First-principles data

rev-vdW-DF2 predicts that the band of the rock of NH2 bonded to Si (the highest in wavenumber of 3 such; one mode per cell) at the reacting site after the step N-H* + Hf(NEtMe)4 → N-Hf(NEtMe)3* + HNEtMe on NH2/NH-terminated β-Si3N4(0001) (6.0 NH2 nm⁻², 6.0 NH nm⁻²) (simulation cell of 1.5 nm²) (remark: such values missed their lab check in r2SCAN+rVV10; the product may have lower forms) has a harmonic frequency of 907 1/cm.
r2SCAN+rVV10 predicts that the band of the antisymmetric deformation of SiH3 bonded to O (2 modes per cell) at the reacting site before the step O-H* + O-SiH3* → (O)2SiH2* + H2 (earlier: SiH3(NiPr2) binds at O-H and loses NiPr2 as HNiPr2) on OH-terminated amorphous SiO2 (4.1 OH nm⁻²) (simulation cell of 1.5 nm²) (remark: such values missed their lab check in r2SCAN+rVV10; one small patch, and a learned potential made the glass) has a harmonic vibrational frequency (intensity-weighted average) of 961 1/cm and a harmonic vibrational frequency upon H-to-D isotopic substitution of 694 1/cm.
HSE06 at r2SCAN's lattice predicts that interstitial H in cubic Y2O3 (Ia-3) (charge +1, C1 symmetry, local vibrational mode: the 3rd highest of 3, a bend or wag of H across its bond to O) has a harmonic vibrational frequency of 868 1/cm.
ωB97X-D3(BJ) predicts that gaseous SnF(OH)⁻ (doublet, anion of: fluoro(hydroxo)tin) has a harmonic vibrational wavenumber (mode 1 of 6, in increasing order) of 176 1/cm, a harmonic vibrational wavenumber (mode 2 of 6, in increasing order) of 203 1/cm, a harmonic vibrational wavenumber (mode 3 of 6, in increasing order) of 450 1/cm, a harmonic vibrational wavenumber (mode 4 of 6, in increasing order) of 505 1/cm, a harmonic vibrational wavenumber (mode 5 of 6, in increasing order) of 771 1/cm and a harmonic vibrational wavenumber (mode 6 of 6, in increasing order) of 3869 1/cm.
GGA-PBEsol gives the band of the Al-O stretch of OH bonded to two Al and Hf (mixed with the skeletal bend at Al bonded to six O; the higher in wavenumber of 2 such; one mode per cell) at the reacting site after the step O-H* + O-HfCl3* → (O)2HfCl2* + HCl (earlier: HfCl4 binds at O-H and loses Cl as HCl) on (0001)-oriented α-Al2O3 with a hydroxylated surface (15.3 bridging OH sites/nm²) (simulation cell of 1.4 nm²) (remark: such values missed their lab check in r2SCAN+rVV10; the product may have lower forms; less sure, as it couples to atoms that were held) a harmonic frequency of 676 1/cm.
r²SCAN gives the nitrogen-calcium pair (N_O–Ca_Hf) in monoclinic HfO2 (P21/c) (charge 0, at a 3-fold site of O, C1 symmetry, local vibrational mode: the only one, mainly a stretch of O-N) (remark: its lab check passed, but had no case like this) a harmonic vibrational frequency of 1013 1/cm, a harmonic frequency ω with nitrogen-15 substituted for the defect's nitrogen-14 atom of 997 1/cm and a harmonic vibrational frequency with ¹⁸O substituted for ¹⁶O at an O site 1.38 Å from the defect N atom of 985 1/cm.
HSE06 at r2SCAN's lattice predicts that Cl on C's site next to Si on C's site in 4H-SiC (P63mc) (4H polytype, charge +1, Cs symmetry, local vibrational mode: the 2nd highest of 3, in a phonon gap) (remark: its lab check passed, but had no case like this; the structure may be metastable in r2SCAN) has a harmonic vibrational frequency of 684 1/cm.
RPBE at r2SCAN's lattice gives the carbon-aluminum pair (C_Si–Al_Si) in diamond cubic Si (Fd-3m) (charge -1, C3v symmetry, local vibrational mode: the highest of 2, 2-fold degenerate) a harmonic mode frequency ω (64-site supercell, Brillouin zone sampled at one point) of 625 1/cm.